DFT results

Al2Ga5In3As10 [Pm] by PBE => energy relative to the composition-weighted average of In4AlAs5 and Ga4AlAs5 in their Cm forms 12.42 meV atom⁻¹